Simulation summary

crystal  symmetry  system  theory  surface energy [J/m2]
Cd5OS4  P21  (102) surface  r2SCAN+rVV10  0.6